Q: What does r²SCAN give for AgAu9In2 (P4/mmm)?
A: The mean atomic volume is 18.1 A^3/atom.

Task: estimate the r²SCAN result for the (101) surface of SrMgZnGe2 (I-4m2) (ending in half a plane of Sr over Mg and, on the other side, ending in half a plane of Sr over Zn).
Answer: average surface energy 0.84 J m⁻² and mean surface stress (fxx + fyy)/2 (tension positive) 0.5 N/m